{"formula": "bare Mo(110)", "case": "MoO2Br2 adsorbed on a full inhibitor layer of bis(dimethylamino)dimethylsilane (bound by SiMe2(NMe2)2 → SiC6H17N2* + ½ H2; 2.0 per nm²), 1.54 nm² cell", "xc": "r2SCAN+rVV10", "remark": "it binds more strongly between the inhibitors; the adsorbed precursor is ionized, so this holds only at about one per cell", "shortest Mo–H distance between the molecule and an inhibitor (Mo in the molecule, H in the inhibitor) [Å]": 2.86, "height of the precursor Mo atom above the topmost heavy atom of the undisturbed layer [Å]": 0.4, "net Bader charge on the adsorbed molecule [e]": -0.85}